Compound  Symmetry  Method  Average plasma frequency ω_p [eV]
Ti2In5  #127  r2SCAN, from the Fermi surface  2.26
Zr3Ir  #121  r2SCAN+rVV10, from the Fermi surface  2.04
LiB2C2  P-3m1  r2SCAN+rVV10, from the Fermi surface  6.16
K4SbTe7  #115  r2SCAN+rVV10, from the Fermi surface  6.62
InTaS2  #194  r2SCAN, from the Fermi surface  3.99
NaW3O9  #164  r2SCAN, from the Fermi surface  4.13
Cs2Au2Cl5  #2  r2SCAN, from the Fermi surface  2.10
Zr3Ga  #221  r2SCAN, from the Fermi surface  4.05